[HISS] N_C + H near the 4H-SiC/SiO2 interface (polar faces), 3.9 Å into the 4H-SiC from interface 1, the Si face, (0001), of 4H-SiC against SiO2 (remark: one site in one model; the passivant doesn't stay bonded at the defect; not checked against measurements): passivation reaction energy referenced to H2 molecules, with the Fermi level at midgap of 4H-SiC (negative = exothermic) = 1.78 eV
[r²SCAN molecular dynamics] rearranged form of bare monoclinic ZrO2(001), recoil ejection of Zr from the surface, kick along the outward normal to the Zr atom, which has 5 Zr-O bonds to the surface and lies 0.92 Å below the highest atom, 1.07 nm² cell at 0 K, one trajectory after a recoil of 12.57 eV, the departing fragment being the kicked atoms with any ligands that hung on them, less any that have broken away (remark: may be off, as the trajectory didn't conserve energy well): Δz of the departing fragment at 110.25 fs = 3.51 Å, Δz of the departing fragment at 140.15 fs = 4.05 Å, Δz of the departing fragment at 174.64 fs = 4.51 Å, Δz of the departing fragment at 220.82 fs = 5.02 Å
[r²SCAN] InP (F-43m), ordered alloy with N substituting for 1 of 8 P atoms, neutral In8P7N cell of symmetry F-43m, in tension along [111], other stresses relaxed: dilatation at 1% applied strain in tension = 0.5 %, dilatation at 2.5% applied strain in tension = 1.4 %, dilatation at 5% applied strain in tension = 2.9 %, dilatation at 7.5% applied strain in tension = 4.4 %, dilatation at 8.8% applied strain in tension = 5.3 %, dilatation at 10% applied strain in tension = 6.3 %
[r²SCAN+rVV10] adsorbate-free Al(111), Cl atom (in BCl2; bonded to B, and to Al of the surface) of the adsorbed product of the step BCl3 → BCl2* + Cl*, coverage 0.91 per nm² (remark: the product may have lower forms): bond length d(Cl-B) = 1.91 Å, Cl(adsorbate)-Al(surface) bond distance = 2.44 Å, height along the surface normal, measured from the adsorbate-free slab's topmost heavy atom = 2.5 Å